Simulation summary

We ran HISS on V_O in a-In-Hf-Zn-O (In:Hf:Zn = 3:1:2) (average over sites) (remark: a learned potential made the glass; leaves out levels buried in the valence band, so may be too shallow; some of its traps are shallow in r2SCAN, and may ionise in a larger cell) and found that its ε_def − E_CBM (occupied Kohn-Sham level), q = 0 is -1.85 eV.